DFT results

Task: estimate the r2SCAN+rVV10 result for the reaction acetone → C3H5O* + H* (by C-H scission) on clean (0001) surface of ruthenium (in-plane cell area 1.01 nm²).
Answer: atoms-in-molecules (AIM) charge of the reacting Ru atom at the transition state 0.06 e, atoms-in-molecules (AIM) charge of the reacting C atom at the transition state -0.12 e and atoms-in-molecules (AIM) charge of the reacting H atom at the transition state -0.03 e